When a Hf interstitial in diamond cubic silicon (Fd-3m) (charge +1, spin 3/2, about Td symmetry, nucleus: Si with 4 Si at 2.35 to 2.36 Å, 6.1 Å from the atom with the most spin, mean of 24 alike) is calculated with r2SCAN on HSE06 geometries, the N↑ − N↓ in the atom's Voronoi cell is 0.012 electrons.
When a vacancy of C next to a vacancy of Si in 4H-SiC (P63mc) (4H polytype, charge +1, spin 3/2, on the hexagonal site of C and the hexagonal site of Si, about C3v symmetry, nucleus: Si with 3 C at 1.86 to 1.87 Å, 3.27 Å from the atom with the most spin, mean of 3 alike) is calculated with r2SCAN on HSE06 geometries (remark: a state with opposed spins is lower; not HSE06's ground state), the N↑ − N↓ in the atom's Voronoi cell is 0.013 electrons.
We ran r2SCAN on HSE06 geometries on a Fe interstitial in baddeleyite-type hafnium oxide (charge -1, spin 1/2, about C1 symmetry, nucleus: Hf with 7 O at 2.10 to 2.26 Å and 1 Fe at 2.70 Å, 2.7 Å from the atom with the most spin) and found that its N↑ − N↓ in the atom's Voronoi cell is -0.066 electrons.